- barium zinc oxysulfide (BaZnOS) [No. 63], gap: HSE06, wavelength: 589, thickness: 500: an independent-particle absorption spectrum (r2SCAN, shifted to HSE06's gap) computed blueshift of the optical absorption onset from the electronic band gap 0.63 eV, optical constant n at 589 nm 2.21, birefringence (λ = 589 nm) 0.176
- K2CoPt2S4 [C2/m]: r2SCAN+U shear modulus G 9 GPa, elastic modulus (E) 24 GPa